Crystal  Symmetry  Theory  Result
NaCu3TiSe4  Cm  AMSET without the carriers' screening of phonons (r²SCAN's bands fitted to HSE06's, with spin-orbit coupling)  POP share of the total electron scattering rate at 900 K (pure crystal) 96 %; AMSET n-type PF_best/PF_worst at 900 K and the optimal doping for the best axis 14.1; n-type PF_max at 900 K (AMSET, best axis) 5.1 μW/(cm K²); electrical conductivity at an electron concentration of 10¹⁹ cm⁻³ and 900 K (AMSET) 1 S/cm; AMSET-calculated mobility at 900 K for an electron concentration of 10¹⁹ cm⁻³ 1 cm²/(V s)
LiNbGa$_2$ intermetallic  P4/mmm, #123  DFT (PBEsol)  B$_0$ 112 GPa